First-principles data

Crystal, Space group, System, Method, Remark, Defect formation energy [eV]
Cu₃WO₆, Pa-3, "neutral Cu monovacancy (V_Cu), Cu-rich conditions", r2SCAN, -, 2.60
Y₆C₃Te₂, C2/m, "neutral Te monovacancy (V_Te), Te-rich conditions", r2SCAN, -, 3.53
Ga3AlN4, P-43m, "neutral Ga vacancy, Ga-rich", r2SCAN, -, 7.41
trigonal YOF, -, "neutral O monovacancy (V_O), O-rich conditions", r2SCAN, -, 7.21
Sc₅AsS₄, Immm, "neutral Sc monovacancy (V_Sc), under Sc-rich conditions, 4i site with fractional coordinates 0, 0, 0.2", r2SCAN, -, 0.93
Pr₂Pd₂In, P4/mbm, "neutral In monovacancy (V_In), In-rich conditions", r2SCAN, -, 2.11
Ca₂CuFeO₃Se, P4/nmm, "neutral Cu monovacancy (V_Cu), Cu-rich conditions", r2SCAN, "Another defect let the crystal relax to a form that is 2 meV per atom lower, so the crystal is unstable at 0 K, and these numbers are for the undistorted form", 0.01
Ba₃P₄, Fdd2, "neutral P monovacancy (V_P), Wyckoff position 16b (0.1, 0.17, 0.98), in the P-rich limit", r²SCAN+rVV10, -, 1.71
hexagonal Fe₃Sn, -, "neutral Sn monovacancy (V_Sn), Sn-rich conditions", r2SCAN, -, 2.15
RbCu₄Se₃, P4/mmm, "neutral Se monovacancy (V_Se), Wyckoff position 1b (0, 0, 0.5), in the Se-rich limit", r2SCAN, -, 1.59
Rb₂AgTaS₄, Fddd, "neutral Ag monovacancy (V_Ag), Ag-rich conditions", r²SCAN+rVV10, -, 1.57
Lu₂WO₆, P2/c, "neutral O monovacancy (V_O), 4g site at (0.35, 0.03, 0.07), under O-rich conditions", r2SCAN, -, 5.62
scheelite-type SrMoO₄, -, "neutral Mo monovacancy (V_Mo), Mo-rich conditions", r2SCAN, -, 12.76
SrCaZnBi₂, Cmc2₁, "neutral Zn monovacancy (V_Zn), Zn-rich conditions", r²SCAN+rVV10, -, 0.70
MgZn₂N₂, P-3m1, "neutral N monovacancy (V_N), N-rich conditions", r2SCAN, -, 1.23
HfCuSi₂, P4/nmm, "neutral Si monovacancy (V_Si), Si-rich growth conditions, 2c site at fractional coordinates (0.25, 0.25, 0.83)", r2SCAN, -, 2.02
La₆MoO₁₂, R-3, "neutral O monovacancy (V_O), 18f position, fractional coordinates 0.04, 0.18, 0.89, oxygen-rich environment", r2SCAN, -, 4.62
ErSF, P4/nmm, "neutral Er monovacancy (V_Er), Er-rich conditions", r2SCAN, -, 9.49
La₂SiO₅, C2/c, "neutral La monovacancy (V_La), 8f position, fractional coordinates 0.15, 0.12, 0.83, lanthanum-rich environment", r2SCAN, -, 12.66
TiPt₈, I4/mmm, "neutral Pt monovacancy (V_Pt), Wyckoff position 8h (0.34, 0.34, 0), in the Pt-rich limit", r2SCAN, -, 0.98
NiPS3, C2/m, "neutral S vacancy, site 8j at 0.25 0.33 0.24, S-rich", r²SCAN+rVV10, -, 1.46
CaZrO₃, R3c, "neutral Zr monovacancy (V_Zr), Zr-rich conditions", r2SCAN, -, 15.67
paradamite (Zn₂(AsO₄)(OH)), -, "neutral H monovacancy (V_H), H-rich conditions", r2SCAN, -, 2.99
stannite Cu2MnSnSe4, I-42m, "neutral Cu vacancy, Cu-rich", r2SCAN, -, 0.36
V₂NiRh₅, I4/mmm, "neutral Ni monovacancy (v_Ni), Ni-rich conditions", r2SCAN, -, 2.28
antiperovskite Mn3RhN, Pm-3m, "neutral N vacancy, N-rich", r2SCAN, -, 1.50
ScRh₃B, Pm-3m, "neutral B monovacancy (V_B), B-rich conditions", r2SCAN, -, 1.00
triple perovskite Ba₃NiNb₂O₉, -, "neutral O monovacancy (V_O), under O-rich conditions, 6i site with fractional coordinates 0.17, 0.83, 0.67", r²SCAN+U, -, 6.06
Pd₅Al₃, Pbam, "neutral Al monovacancy (V_Al), Wyckoff position 4h (0.16, 0.86, 0.5), in the Al-rich limit", r2SCAN, -, 2.19
CaRh₂Si₂, I4/mmm, "neutral Ca monovacancy (V_Ca), Ca-rich conditions", r2SCAN, -, 3.57
ZnMoTeO₆, P2₁2₁2, "neutral O monovacancy (V_O), O-rich growth conditions, 4c site at fractional coordinates (0.22, 0.67, 0.11)", r²SCAN+rVV10, -, 3.64
CaAl₉ZrO₁₅(BO₃), P6₃/m, "neutral Ca monovacancy (V_Ca), Ca-rich conditions", r2SCAN, -, 10.21